* Pb2MoO5 (C2/m), (11-1) surface: r2SCAN meta-GGA surface energy 0.25 J/m²
* TiZn(311) (Fd3̄m): r2SCAN meta-GGA surface energy 1.82 J/m²
* CuNb₄Si(111) (P4/mcc): r2SCAN meta-GGA surface energy 2.48 J/m²
* Cs₂Mg₃P₄Sn(001) (Ibam): r2SCAN+rVV10 surface energy 0.36 J/m²
* In₂MgNd₃(011̄4) (P3̄m1): r2SCAN meta-GGA surface energy 0.94 J/m²
* GaS₄Y₆(001) (Cmcm): DFT (PBEsol) surface energy 1.24 J/m²
* CuPd₃(0001) (R3̄m): r2SCAN meta-GGA surface energy 1.41 J/m²
* NaAlTe2 (I-42d), (101) surface: r2SCAN meta-GGA surface energy 0.32 J/m²
* As₃₂Be₇Cd₈Si₁₆Zn(110) (I4̄): r2SCAN meta-GGA surface energy 0.73 J/m²
* Cu₂ZnZr(110) (Fm3̄m): r2SCAN meta-GGA surface energy 1.82 J/m²
* HgPSb(011̄3) (P3m1): r2SCAN+rVV10 (remark: perhaps lowered by a distortion) surface energy 0.40 J/m²
* Ag₂CdSiTe₄(101) (I4̄2m): r2SCAN meta-GGA surface energy 0.31 J/m²
* MnTa₂V₃(011̄2) (R3̄m), nonmagnetic calculation: DFT (PBEsol) surface energy 3.51 J/m²
* Zn15PbGe16As8P24 (P1), (01-1) surface: r2SCAN meta-GGA (remark: may be polar) surface energy 0.84 J/m²
* GeHfNb(110) (I4/mmm): r2SCAN meta-GGA surface energy 2.06 J/m²
* Sr3Ta4O12 (Im-3), (211) surface: r2SCAN+rVV10 surface energy 1.70 J/m²
* FeNi₄Pt₄(301) (I4/mmm): r2SCAN meta-GGA surface energy 1.92 J/m²
* cubic strontium zirconate(211): r2SCAN meta-GGA surface energy 1.40 J/m²
* Nd₃Te₂(201) (Pnma): r2SCAN meta-GGA surface energy 0.76 J/m²
* B₂NbTa₂(221) (P4/mbm): r2SCAN meta-GGA surface energy 3.37 J/m²
* AlIr2O6 (P321), (10-10) surface: r2SCAN meta-GGA surface energy 1.85 J/m²
* tetragonal strontium hafnate(001): r2SCAN+rVV10 surface energy 1.53 J/m²
* InO₄Os(111̄) (P2₁/c): r2SCAN meta-GGA surface energy 1.12 J/m²
* davemaoite (calcium metasilicate) (Pm3̄m), (221) surface plane: r2SCAN meta-GGA surface energy 1.20 J/m²